Simulation summary

Task: estimate the LAK on r²SCAN geometries result for 4H-SiC:V (P63mc, 1.56% of Si sites, [V] = 7.6×10²⁰ cm⁻³) (r2SCAN cell dimensions of the dopant-free crystal, periodic neutral dopants, k site 4-fold coordinated by C, local point group m, spin-orbit effects excluded) (remark: not checked against measurements; another form is close in energy, and other methods may prefer it).
Answer: calculated Ē(second-lowest majority-spin V d gap level) − E_VBM 2.02 eV, calculated bottom of the second-lowest majority-spin V d level in the gap (above the valence band edge) 1.98 eV, calculated top of the second-lowest majority-spin V d level in the gap (above the valence band edge) 2.05 eV, percentage occupation of the second-lowest majority-spin V d-derived level in the band gap 0.0 % and share on V of the second-lowest majority-spin V d level in the gap 86 %